Calculated properties

CrWO$_{6}$ (space group P4/nmm, no. 129); PET-MAD-S 1.6 (machine-learned potential); atomic volume: 14.0 A^3/atom